PBEsol run on titanium at a Σ3 (112)[1-10] symmetrical tilt grain boundary in face-centered cubic iridium, number of solute atoms per unit GB area = 1.38 nm⁻² (remark: the same calculation in r2SCAN missed its lab check; the solute's site lies off the boundary plane) finished: segregation energy from its most stable site in bulk Ir (negative if bound) (most stable site) = 0.09 eV